Computed values

crystal & space group & experiment & theory & compression modulus [GPa] \\
\hline
wurtzite gallium nitride & P6$_3$mc, #186 & bulk modulus 195 GPa (wurtzite) & PET-OMat, Reuss's bound at 300 K, on a structure that the potential relaxed and DFT didn't & 165 \\